{"formula": "barium calcium mercury oxide (BaCaHg2O4)", "sg": "P4/mmm, no. 123", "xc": "MACE-MPA-0 (machine-learned potential)", "elastic stiffness coefficient c11 [GPa]": 186.7, "elastic stiffness coefficient c12 [GPa]": 137.9, "elastic stiffness coefficient c13 [GPa]": 16.44, "elastic stiffness coefficient c33 [GPa]": 118.0, "elastic stiffness coefficient c44 [GPa]": -11.81}
{"formula": "AsAlN2", "sg": "P3m1", "xc": "DFT-PBEsol", "remark": "doubtful: the cell is unstable against strain in DFT", "elastic stiffness coefficient c11 [GPa]": 246.3, "elastic stiffness coefficient c12 [GPa]": 121.5, "elastic stiffness coefficient c13 [GPa]": 19.68, "elastic stiffness coefficient c33 [GPa]": 41.12, "elastic stiffness coefficient c44 [GPa]": -27.17}
{"formula": "potassium lithium iron fluoride (K2LiFeF6)", "sg": "P-3m1, no. 164", "xc": "SevenNet-0 (machine-learned potential)", "elastic stiffness coefficient c11 [GPa]": 44.36, "elastic stiffness coefficient c12 [GPa]": 16.90, "elastic stiffness coefficient c13 [GPa]": 8.88, "elastic stiffness coefficient c33 [GPa]": 74.71, "elastic stiffness coefficient c44 [GPa]": -2.27}
{"formula": "CuAl intermetallic", "sg": "Pm-3m, no. 221", "xc": "DFT (LDA)", "remark": "doubtful: the cell is unstable against strain in DFT", "elastic stiffness coefficient c11 [GPa]": 117.5, "elastic stiffness coefficient c12 [GPa]": 145.2, "elastic stiffness coefficient c44 [GPa]": 59.00}